Calculated properties

Crystal & System & Theory & Remark & Result \\
\hline
Ir(111) (clean) & band of the in-plane vibration of H bonded to three Ir (the higher in wavenumber of 2 such; one mode per cell) at the reacting site after the step SiHMe3 → SiMe3* + H*, slab model with a cell area of 1.0 nm² & GGA-PBEsol & not checked against measurements; the product may have lower forms & per-cell infrared absorption intensity for light polarized normal to the surface 0.0 km/mol \\
bare Ru(0001) & band of the wag of NH2 bonded to two Ru (2 modes per cell) at the reacting site after the step N2H4 → NH2* + NH2* (N2H4 dissociates at its N-N bond), 1.0 nm² cell & rev-vdW-DF2 & not checked against measurements; the product may have lower forms & per-cell infrared absorption intensity for light polarized normal to the surface 0.0 km/mol \\
β-Si₃N₄(0001) with 6.0 NH₂/nm² and 6.0 NH/nm² & band of the wag of NH2 bonded to Hf and Si (the 3rd highest in wavenumber of 3 such; one mode per cell) at the reacting site before the step N-HfCl3* + N2H4 → N-HfCl2(NHNH2)* + HCl (earlier: HfCl4 binds at N-H and loses Cl as HCl), slab model with a cell area of 1.5 nm² & r²SCAN+rVV10 & not checked against measurements; less sure, as it couples to atoms that were held & per-cell infrared absorption intensity for light polarized normal to the surface 13 km/mol \\
otherwise H-covered Si(110) & band of the Si-H stretch of SiH bonded to three Si (one mode per cell) beside the reacting site before the step SiH2Cl2(g) → SiHCl2* + H* (at two bonded surface atoms (bare Ge and bare Ge)), 1.3 nm² cell & r²SCAN+rVV10 & not checked against measurements & per-cell infrared absorption intensity for light polarized normal to the surface 12 km/mol \\
adsorbate-free AlN(10-10) & band of the antisymmetric Al-N stretch of N bonded to three Al and Hf (the 2nd highest in wavenumber of 3 such; one mode per cell) at the reacting site after the step Hf(NMe2)4 → Hf(NMe2)3* + NMe2*, slab model with a cell area of 0.9 nm² & GGA-PBEsol & not checked against measurements; the product may have lower forms; rough, from few k-points & infrared intensity per cell, sum of the two in-plane polarizations 610 km/mol \\
α-cristobalite SiO2(101) with 4.9 single silanols per nm² & band of the torsion of OH bonded to Hf (one mode per cell) at the reacting site after the step Hf-O-H* + Ti(OMe)4 → Hf-O-Ti(OMe)3* + MeOH (earlier: HfCl4 binds at O-H and loses Cl as HCl, then H2O replaces the grafted group's Cl with OH, releasing HCl (three times)), 1.6 nm² cell & GGA-PBEsol & not checked against measurements; the product may have lower forms; less sure, as it couples to atoms that were held; rough, from few k-points & infrared intensity per cell, sum of the two in-plane polarizations 9.8 km/mol \\
hydroxylated α-Al₂O₃(0001) (15.3 bridging OH/nm²) & band of the O-H stretch of hydrogen-bonded OH bonded to two Al (the lower in wavenumber of 2 such; one mode per cell) at the reacting site after the step O-SiMe3* + ZnEt2 → O-ZnEt* + SiMe3Et (earlier: SiMe3(NMe2) binds at O-H and loses NMe2 as HNMe2), slab model with a cell area of 1.4 nm² & r²SCAN+rVV10 & not checked against measurements; the product may have lower forms & per-cell infrared absorption intensity for light polarized normal to the surface 1.8 km/mol \\
a-InGaZnO₄ surface at a coverage of 6.9 OH/nm² & band of the Si-O stretch of O bonded to Ga and Si (mixed with the Ga-O stretch of O bonded to Ga and Si; one mode per cell) at the reacting site after the step O-H* + SiMe3(NMe2) → O-SiMe3* + HNMe2, slab model with a cell area of 1.2 nm² & GGA-PBEsol & not checked against measurements; one small patch, and a learned potential made the glass; the product may have lower forms; rough, from few k-points & infrared intensity per cell, sum of the two in-plane polarizations 550 km/mol \\
bare Cu(111) & band of the bend of NH bonded to C and two Cu (the 2nd highest in wavenumber of 4 such; one mode per cell) at the reacting site after the step aniline → NHPh* + H* (aniline dissociates at a bond to H), 0.9 nm² cell & r²SCAN+rVV10 & not checked against measurements; the product may have lower forms & per-cell infrared absorption intensity for light polarized normal to the surface 5.9 km/mol \\
hydroxylated monoclinic HfO2(001), with 7.6 bridging OH per nm² & band of the bend of OH bonded to two Hf (the 2nd highest in wavenumber of 3 such; 4 modes per cell), 1.1 nm² cell & GGA-PBEsol & not checked against measurements; rough, from few k-points & infrared intensity per cell, sum of the two in-plane polarizations 160 km/mol \\
adsorbate-free GaAs(110) & band of the Ga-Cl stretch of Cl bonded to Ga (one mode per cell) at the reacting site after the step MoO2Cl2 → MoO2Cl* + Cl*, slab model with a cell area of 1.4 nm² & GGA-PBEsol & not checked against measurements; the product may have lower forms; rough, from few k-points & infrared intensity per cell, sum of the two in-plane polarizations 49 km/mol \\
GaN(10-10) fully covered with Ga–NH₂ and N–H groups (one adsorbate per top-layer Ga or N) & band of the wag of NH2 bonded to Ga (mixed with the Ga-N stretch of NH2 bonded to Ga; the lower in wavenumber of 2 such; one mode per cell) at the reacting site after the step N-H* + HfCl4 → N-HfCl3* + HCl, slab model with a cell area of 1.0 nm² & GGA-PBEsol & not checked against measurements; the product may have lower forms; less sure, as it couples to atoms that were held & per-cell infrared absorption intensity for light polarized normal to the surface 8.6 km/mol \\
W(110) (clean) & band of the bend of CH bonded to two C and three W (mixed with the bend of CH bonded to two C and W; the highest in wavenumber of 3 such; one mode per cell) at the reacting site after the step RuCp2 → Ru(C5H5)* + C5H5*, slab model with a cell area of 1.1 nm² & r²SCAN+rVV10 & not checked against measurements; the product may have lower forms & per-cell infrared absorption intensity for light polarized normal to the surface 0.0 km/mol \\
Mo(110) (clean) & band of the rock of CH2 bonded to C and Ru (mixed with the rock of CH3 bonded to C; C-C stretch of CH3 bonded to C; the higher in wavenumber of 2 such; one mode per cell) at the reacting site after the step Ru(dmbd)(CO)3 → Ru(dmbd)(CO)2* + CO* (dmbd = 2,3-dimethylbutadiene), slab model with a cell area of 1.1 nm² & rev-vdW-DF2 & not checked against measurements; the product may have lower forms & per-cell infrared absorption intensity for light polarized normal to the surface 0.1 km/mol \\
Rh(111) (clean) & band of the antisymmetric deformation of CH3 bonded to two Rh (the lower in wavenumber of 2 such; one mode per cell) at the reacting site before the step Me* + H* → CH4 (earlier: CH4 dissociates at a bond to H), slab model with a cell area of 1.0 nm² & rev-vdW-DF2 & not checked against measurements & per-cell infrared absorption intensity for light polarized normal to the surface 0.0 km/mol \\
otherwise clean Si0.75Ge0.25(001)-2×1 & band of the bend of SiH bonded to Ge and two Si (mixed with the bend of SiH bonded to three Si; 2 modes per cell) at the reacting site before the step H* + H* → H2(g) (at the two atoms of one dimer (Si-H and Si-H)), 2.4 nm² cell & rev-vdW-DF2 & not checked against measurements & per-cell infrared absorption intensity for light polarized normal to the surface 0.3 km/mol \\